DFT results

1. Ir2Ni intermetallic (P-3m1), -2% uniaxial strain along [11-20]: LDA density of states N(E) averaged over approximately EF ± 0.2 eV 1.315 states/eV per atom, average electron speed at the Fermi level 3.869 10⁵ m/s, max. atomic spin moment ms 0.000 μ_B
2. fluorite-type PtSn2 (Fm-3m), +2% biaxial strain in the (111) plane, other dimensions held: optB88-vdW density of states N(E) averaged over approximately EF ± 0.2 eV 0.422 states/eV per atom, average electron speed at the Fermi level 8.487 10⁵ m/s, E(ε) − E(0) 10.01 meV/atom, average of the two in-plane principal stresses (tension taken as positive) 3.010 GPa
3. copper oxide CuO (P42/mmc): optB88-vdW density of states N(E) averaged over approximately EF ± 0.2 eV 0.567 states/eV per atom, average electron speed at the Fermi level 2.888 10⁵ m/s
4. iridium tin selenide IrSnSe4 (C2/m), -1.6% biaxial strain in the (100) plane: optB86b-vdW density of states N(E) averaged over approximately EF ± 0.2 eV 0.663 states/eV per atom
5. Fe2Co3 intermetallic (I4/mmm): MS1 density of states N(E) averaged over approximately EF ± 0.2 eV 0.377 states/eV per atom, spin polarization near the Fermi level -22.57 %, max. atomic spin moment ms 2.835 μ_B
6. Pd3In intermetallic (Pm-3m), +2% uniaxial strain along [001]: TPSS density of states N(E) averaged over approximately EF ± 0.2 eV 0.811 states/eV per atom, average electron speed at the Fermi level 3.556 10⁵ m/s, E(ε) − E(0) 1.010 meV/atom, uniaxial stress (tension positive) 1.240 GPa
7. ruthenium germanide Ru5Ge (P-3m1): revTPSS density of states N(E) averaged over approximately EF ± 0.2 eV 1.169 states/eV per atom
8. Y2Cu2GeSn (P-6m2), on the lattice of La2Cu2GeSn: r2SCAN density of states N(E) averaged over approximately EF ± 0.2 eV 0.478 states/eV per atom
9. TiZr intermetallic (Pmma): r2SCAN (remark: doubtful: it relaxed to a cell whose proportions differ from the given one's by over 8%) density of states N(E) averaged over approximately EF ± 0.2 eV 1.032 states/eV per atom, average electron speed at the Fermi level 2.841 10⁵ m/s, Drude ħω_p (rms average over x, y and z) 3.801 eV, ρ0λ averaged over transport directions 13.29 10⁻¹⁶ Ω m²
10. Ga3BNAs3 (Cm): r²SCAN+SOC density of states N(E) averaged over approximately EF ± 0.2 eV 0.053 states/eV per atom
11. YCuAl5 intermetallic (P4/mmm): HSE06 density of states N(E) averaged over approximately EF ± 0.2 eV 0.241 states/eV per atom
12. ScAgCuAl intermetallic (F-43m): HSE06 density of states N(E) averaged over approximately EF ± 0.2 eV 0.302 states/eV per atom, average electron speed at the Fermi level 7.187 10⁵ m/s, Voigt–Reuss–Hill shear modulus 38.27 GPa, Young's modulus (Voigt–Reuss–Hill average) 102.1 GPa, elastic stiffness constant C11 130.2 GPa, elastic stiffness constant C12 88.59 GPa
13. Hf4Mo intermetallic (I4/m): r2SCAN density of states N(E) averaged over approximately EF ± 0.2 eV 1.129 states/eV per atom, Voigt–Reuss–Hill shear modulus 36.71 GPa, Young's modulus (Voigt–Reuss–Hill average) 99.33 GPa, elastic stiffness constant C11 139.7 GPa, elastic stiffness constant C12 107.4 GPa, elastic stiffness constant C13 75.76 GPa
14. Y2SiSe (P4/mmm), on the lattice of Sc2SiSe: PBEsol density of states N(E) averaged over approximately EF ± 0.2 eV 0.225 states/eV per atom, average electron speed at the Fermi level 5.762 10⁵ m/s, Drude ħω_p (rms average over x, y and z) 3.566 eV, free-carrier plasma energy in the ab plane 3.546 eV, intraband plasma frequency ωp (E ∥ c) 3.605 eV, ρ0λ averaged over transport directions 26.64 10⁻¹⁶ Ω m²
15. zirconium copper arsenide Zr2CuAs4 (P-4m2): r2SCAN density of states N(E) averaged over approximately EF ± 0.2 eV 0.210 states/eV per atom
16. Ta2ZnAl intermetallic (Amm2), +2% biaxial strain in the (001) plane: BEEF-vdW density of states N(E) averaged over approximately EF ± 0.2 eV 0.498 states/eV per atom, average electron speed at the Fermi level 3.696 10⁵ m/s, E(ε) − E(0) 12.61 meV/atom, average of the two in-plane principal stresses (tension taken as positive) 6.059 GPa
17. Pt7Au intermetallic (Fm-3m): WC (remark: doubtful) density of states N(E) averaged over approximately EF ± 0.2 eV 1.547 states/eV per atom
18. ZrNiCuAl intermetallic (F-43m): PBEsol density of states N(E) averaged over approximately EF ± 0.2 eV 0.447 states/eV per atom, average electron speed at the Fermi level 3.768 10⁵ m/s, Voigt–Reuss–Hill shear modulus 51.73 GPa, Young's modulus (Voigt–Reuss–Hill average) 139.7 GPa, elastic stiffness constant C11 206.7 GPa, elastic stiffness constant C12 129.2 GPa
19. Rh7Ga intermetallic (Fm-3m), on the lattice of Co7Ga: HSE06 (remark: doubtful) density of states N(E) averaged over approximately EF ± 0.2 eV 0.453 states/eV per atom
20. TiSiTa2C4 (P2/m), on the lattice of TiAlTa2C4: vdW-DF2 density of states N(E) averaged over approximately EF ± 0.2 eV 0.395 states/eV per atom
21. lanthanum iron zinc oxide La2FeZnO6 (R-3): PBEsol+SOC density of states N(E) averaged over approximately EF ± 0.2 eV 0.569 states/eV per atom, max. atomic spin moment ms 1.696 μ_B, maximum on-site orbital magnetic moment (absolute value) 0.070 μ_B
22. Cu3Ti (Fm-3m): r2SCAN density of states N(E) averaged over approximately EF ± 0.2 eV 0.698 states/eV per atom, average electron speed at the Fermi level 3.507 10⁵ m/s, Drude ħω_p (rms average over x, y and z) 4.401 eV, ρ0λ averaged over transport directions 10.15 10⁻¹⁶ Ω m²
23. AuAgIn4 intermetallic (P2/m), on the lattice of AuAgSn4: LDA (VWN) density of states N(E) averaged over approximately EF ± 0.2 eV 0.379 states/eV per atom
24. yttrium cobalt phosphide YCo2P2 (I4/mmm): r2SCAN density of states N(E) averaged over approximately EF ± 0.2 eV 0.314 states/eV per atom, spin polarization near the Fermi level 5.10 %, max. atomic spin moment ms 0.855 μ_B
25. Ag3Al (Pmm2): optB88-vdW (remark: doubtful: the k-mesh, or the interpolation on it, may be too coarse) density of states N(E) averaged over approximately EF ± 0.2 eV 0.315 states/eV per atom
26. Zr4RhIn (P4/mmm): r²SCAN+D3(BJ) density of states N(E) averaged over approximately EF ± 0.2 eV 0.653 states/eV per atom
27. Ti3Rh intermetallic (Pm-3n), on the lattice of Ti3Au: HISS density of states N(E) averaged over approximately EF ± 0.2 eV 0.919 states/eV per atom
28. B2 AuZn (Pm-3m): OFR2 density of states N(E) averaged over approximately EF ± 0.2 eV 0.232 states/eV per atom, average electron speed at the Fermi level 15.28 10⁵ m/s
29. zirconium indium nitride Zr2InN (R-3m): rVV10 density of states N(E) averaged over approximately EF ± 0.2 eV 0.449 states/eV per atom, average electron speed at the Fermi level 3.861 10⁵ m/s
30. Nb6VAl intermetallic (Pm-3): TASK density of states N(E) averaged over approximately EF ± 0.2 eV 0.935 states/eV per atom
31. magnesium gold aluminum silicide Mg3AuAl3Si2 (P-62m): HSE06 density of states N(E) averaged over approximately EF ± 0.2 eV 0.204 states/eV per atom
32. hafnium tantalum titanium nitride HfTaTi2N4 (I4/mmm): r2SCAN density of states N(E) averaged over approximately EF ± 0.2 eV 0.425 states/eV per atom